{"compound": "substitutional Al on the In site near the amorphous Al₂O₃/bixbyite In₂O₃(001) interface", "system": "1.1 Å inside the bixbyite In₂O₃ layer, measured from interface 1", "method": "HISS", "remark": "one site in one model; shallow levels aren't counted", "energetically favoured defect charge with the Fermi level at the VB edge of bixbyite-type In₂O₃ [e]": 2, "energetically favoured charge state with the Fermi level at the CB edge of bixbyite-phase In₂O₃ [e]": 0.00}